Calculated properties

gallium oxide [R3̄c], 1/3[202̄1̄](011̄2) slip, glide plane in the 1.43 Å interlayer gap by HSE06 on r2SCAN geometries (remark: not checked against measurements; the true top may lie between two points) → γ_usf, relaxed parallel as well as perpendicular to the slip plane 4223 mJ/m²
AlN [P63mc], slip by 1/3[1-100] on (0001), in the glide set by PBEsol on r2SCAN geometries (remark: not checked against measurements) → unstable stacking fault energy γ_usf with relaxation only normal to the slip plane 2358 mJ/m², GSFE at full slip (normal relaxation only) 192 mJ/m²
tantalum carbide [Fm3̄m], 1/6[1̄1̄2](111) slip by PBEsol on r2SCAN geometries (remark: not checked against measurements) → unstable stacking fault energy γ_usf with relaxation only normal to the slip plane 1735 mJ/m², GSFE at full slip (normal relaxation only) 651 mJ/m²
Zn [P63/mmc], slip by 1/3[-1-123] on (11-22) by PBEsol on r2SCAN geometries (remark: not checked against measurements) → γ_usf, relaxed parallel as well as perpendicular to the slip plane 511 mJ/m²
tantalum [Im3̄m], 1/2[11̄1](110) slip, 2% in-plane biaxial compression by LDA on r2SCAN geometries (remark: not checked against measurements) → unstable stacking fault energy γ_usf with relaxation only normal to the slip plane 746 mJ/m²
platinum [Fm3̄m], 1/6[112̄](111) slip, on the plane adjacent to an intrinsic stacking fault (twinning path) by DFT (r2SCAN) (remark: not checked against measurements) → unstable stacking energy measured from the perfect lattice, with relaxation only perpendicular to the slip plane 416 mJ/m², fractional slip displacement at the energy maximum, relaxed only along the plane normal 0.5, maximum restoring stress, relaxation along the plane normal only 1.81 GPa, generalized stacking fault energy (GSFE) at the end of the slip path, referenced to the perfect crystal, relaxed only normal to the fault plane 338 mJ/m²
nickel disilicide [Fm3̄m], 1/2[110](001) slip, glide plane in the 1.35 Å interlayer gap by RPBE on r2SCAN geometries (remark: not checked against measurements) → unstable stacking fault energy γ_usf with relaxation only normal to the slip plane 1650 mJ/m²
zirconium [P6₃/mmc], 1/3[1̄1̄23](112̄2) slip by RPBE on r2SCAN geometries (remark: not checked against measurements) → unstable stacking fault energy γ_usf with relaxation only normal to the slip plane 960 mJ/m²
AuCu₃ [Pm3̄m], 1/6[112̄](111) slip, interplanar spacing at the slip plane 2.19 Å, 2% biaxial compressive strain in the slip plane by RPBE on r2SCAN geometries (remark: not checked against measurements) → unstable stacking fault energy γ_usf with relaxation only normal to the slip plane 142 mJ/m², GSFE at full slip (normal relaxation only) 121 mJ/m²
zinc telluride [F4̄3m], 1/2[11̄0](111) slip, shuffle-type slip, 10×10²⁰ h⁺/cm³ of free carriers by PBEsol on r2SCAN geometries (remark: not checked against measurements) → unstable stacking fault energy γ_usf with relaxation only normal to the slip plane 691 mJ/m²
nickel monoaluminide [Pm3̄m], slip along [001] on the (110) plane, 3% tensile strain normal to the plane, including the work done against the constant normal stress by DFT (r2SCAN) (remark: not checked against measurements) → unstable stacking fault energy γ_usf with relaxation only normal to the slip plane 1111 mJ/m², fractional slip displacement at the energy maximum, relaxed only along the plane normal 0.5, maximum restoring stress, relaxation along the plane normal only 13.16 GPa
lead telluride [Fm3̄m], 1/2[11̄0](110) slip by LDA on r2SCAN geometries (remark: not checked against measurements; the crystal is soft or unstable, so it depends on the cell's height) → unstable stacking fault energy γ_usf with relaxation only normal to the slip plane 440 mJ/m²